| crystal | system | functional | remark | Bader charge of O (ground state) [e] | Bader charge of O (with the core hole, counting its charge) [e] |
|---|---|---|---|---|---|
| α-cristobalite SiO2(101) with 4.9 single silanols per nm² | surface O atom (bonded to Si, and to Si of the adsorbate; level with the adsorbate-free surface's top heavy atom) beside the adsorbed product of the step O-SiMe2(NMe2)* + O3 → O-SiMe(NMe2)(CH2-OOOH)* (earlier: SiMe2(NMe2)2 binds at O-H and loses NMe2 as HNMe2), coverage 0.61 per nm² | r2SCAN on r2SCAN+rVV10 geometries | the product may have lower forms | -1.63 | -0.91 |